Calculated properties

| Compound | System | Theory | Remark | Log10 of the forward rate constant in s⁻¹ (200 °C, per site at unit coverages) | Log10 of the forward rate constant in s⁻¹ (300 °C, per site at unit coverages) | Log10 of the forward rate constant in s⁻¹ (400 °C, per site at unit coverages) |
|---|---|---|---|---|---|---|
| reaction Rh(acac)(cod)* + O* → Rh(CH3C(O)CHC(CH2)O)(cod)* + OH* on Rh(211) precovered with 7.9 O per nm² | 1.78 nm² cell, acac: acetylacetonate, cod: 1,5-cyclooctadiene | harmonic transition-state theory on rev-vdW-DF2 | this method missed its lab check on clean surfaces' barriers; the surface itself rearranges; the layer rearranges into a higher form than its reference, and a lower one may exist; the barrier may be too high, as the path starts above the reactants' lowest state; may be too fast, as any rise to the separated fragments isn't counted | -5.3 | -2.2 | 0.0 |